DFT results

tetragonal MnHg$_7$Cu$_8$Ag$_8$Ge$_8$S$_{32}$ in I$\bar{4}$; DFT (r2SCAN); modulus of rigidity 22 GPa; modulus of elasticity 59 GPa